Computed values

crystal	symmetry	method	magnetic moment per atom [μ_B/atom]
CrSbS2	C2/m, monoclinic	r2SCAN+rVV10	0.0